* low-density amorphous structure of InGaZnO4 at 4.75 grams per cubic centimetre, O atom (bonded to 1 In and 2 Ga; 3.95 Å from the defect) at interstitial H (charge +1; as a hydroxyl; nearest metals In at 2.8 Å, In at 2.8 Å, Ga at 2.8 Å, In at 2.9 Å and Ga at 2.9 Å): DFT-r2SCAN (remark: such values missed their lab check; a learned potential made the glass) ¹⁷O quadrupolar coupling constant C_Q 4.64 MHz, η (EFG) 0.69